First-principles data

an O vacancy holding one H in amorphous In-Ti oxide (In:Ti = 5:1) (charge -1, with H bonded to In at 1.86 Å, In at 1.90 Å, and 2.48 Å from the nearest O) was studied in DFT-r2SCAN (remark: a learned potential made the glass; this method's wavenumbers just missed their lab check), where its maximum harmonic vibrational wavenumber of H equals 1519 cm-1 and its net charge on H by Bader partitioning equals -0.49 e.

Within DFT-r2SCAN, H_i defect in amorphous In-Nb oxide, cation ratio In:Nb = 5:1 (charge -1, with H bonded to In at 1.86 Å, In at 1.97 Å, and 2.48 Å from the nearest O) (remark: a learned potential made the glass; this method's wavenumbers just missed their lab check) is found to have a maximum harmonic vibrational wavenumber of H of 1467 cm-1 and a net charge on H by Bader partitioning of -0.45 e.

Within DFT-r2SCAN, interstitial H in amorphous SnO2 (charge -1, with H bonded to Sn at 1.71 Å, and 2.36 Å from the nearest O) (remark: a learned potential made the glass; this method's wavenumbers just missed their lab check) is found to have a maximum harmonic vibrational wavenumber of H of 1916 cm-1 and a net charge on H by Bader partitioning of -0.32 e.

H_i in a-In-W-Zn-O (In:W:Zn = 3:1:2) (charge -1, with H bonded to Zn at 1.69 Å, In at 2.13 Å, and 2.55 Å from the nearest O) was studied in DFT-r2SCAN (remark: a learned potential made the glass; this method's wavenumbers just missed their lab check), where its maximum harmonic vibrational wavenumber of H equals 1252 cm-1 and its net charge on H by Bader partitioning equals -0.43 e.

an O vacancy holding one H in amorphous In-Y oxide (In:Y = 5:1) (charge +1, with H bonded to In at 1.85 Å, In at 1.98 Å, and 2.71 Å from the nearest O) was studied in DFT-r2SCAN (remark: a learned potential made the glass; this method's wavenumbers just missed their lab check), where its maximum harmonic vibrational wavenumber of H equals 1551 cm-1 and its net charge on H by Bader partitioning equals -0.45 e.

interstitial H in amorphous In-Sc oxide (In:Sc = 5:1) (charge -1, with H bonded to In at 1.76 Å, Sc at 2.13 Å, and 2.47 Å from the nearest O) was studied in DFT-r2SCAN (remark: a learned potential made the glass; this method's wavenumbers just missed their lab check), where its maximum harmonic vibrational wavenumber of H equals 1669 cm-1 and its net charge on H by Bader partitioning equals -0.42 e.

Within DFT-r2SCAN, an O vacancy holding one H in amorphous In-W oxide (In:W = 5:1) (charge +1, with H bonded to In at 1.88 Å, In at 2.03 Å, In at 2.33 Å, and 2.63 Å from the nearest O) (remark: a learned potential made the glass; this method's wavenumbers just missed their lab check) is found to have a maximum harmonic vibrational wavenumber of H of 1376 cm-1 and a net charge on H by Bader partitioning of -0.47 e.

an O vacancy holding one H in amorphous In-Mg oxide (In:Mg = 5:1) (charge -1, with H bonded to In at 1.80 Å, In at 1.94 Å, and 2.36 Å from the nearest O) was studied in DFT-r2SCAN (remark: a learned potential made the glass; this method's wavenumbers just missed their lab check), where its maximum harmonic vibrational wavenumber of H equals 1705 cm-1 and its net charge on H by Bader partitioning equals -0.43 e.